DFT results

## clean (110) surface of tungsten, reaction HfCp(NMe2)3 → C11H22HfN3* + H* (by C-H scission; HfCp(NMe2)3 = (cyclopentadienyl)tris(dimethylamido)hafnium) at a full inhibitor layer of aniline (bound by aniline → C6H6N* + ½ H2; 2.7 per nm²), less one molecule per cell,, at a gas pressure of 10 Pa, in a 1.48 nm² simulation cell
transition-state theory on r2SCAN+rVV10 results
remark: not checked against measurements; an unconfirmed saddle; its electronic state is in doubt; with estimated vibrations
log10 of the prefactor of the reaction from the adsorbed state in s⁻¹ (250 °C): 8.2
log10 of the rate constant of the reaction from the adsorbed state in s⁻¹ (250 °C): 8.9

## a-HfO$_2$ with an OH site density of 6.7 sites/nm², reaction [C4H9S]* + InMe3 → Me* + [C4H9S]InMe2 (InMe3 = trimethylindium) at a full inhibitor layer of butanethiol (bound by BuSH + OH* → C4H9S* + H2O; 3.3 per nm²), 1.19 nm² periodic slab model
HSE06-D3(BJ)//r2SCAN+rVV10 results
remark: not checked against measurements; from a constrained structure, not a true saddle; one patch of a glass that a learned potential made; the products lie above the transition state
transition-state energy (relative to the separated reactants): -0.11 eV

## clean (0001) surface of cobalt, H2O adsorbed on a full inhibitor layer of (dimethylamino)trimethylsilane (bound by SiMe3(NMe2) → SiC5H14N* + ½ H2; 2.0 per nm²), 1.47 nm² periodic slab model
transition-state theory on optB88-vdW//r2SCAN+rVV10 results
remark: r2SCAN+rVV10 missed its lab check on layers' densities and losses
Arrhenius activation energy of molecular desorption (250 °C): 0.36 eV
log10 of the rate constant of molecular desorption in s⁻¹ (150 °C): 10.4
log10 of the rate constant of molecular desorption in s⁻¹ (250 °C): 11.2
log10 of the rate constant of molecular desorption in s⁻¹ (350 °C): 11.8
log10 of the rate constant of molecular desorption in s⁻¹ (450 °C): 12.1

## TiN (100), bare, reaction MoCl5 → MoCl4* + Cl* at a full inhibitor layer of phenol (bound by phenol → C6H5O* + ½ H2; 5.6 per nm²), less one molecule per cell,, 1.78 nm² periodic slab model
rev-vdW-DF2//r2SCAN+rVV10 results
remark: not checked against measurements; the top may be a constrained point on the way into the layer
transition-state energy (relative to the separated reactants): 0.64 eV
shift of the transition-state energy by the inhibitor (inhibited less uninhibited surface, each at its best site): 5.47 eV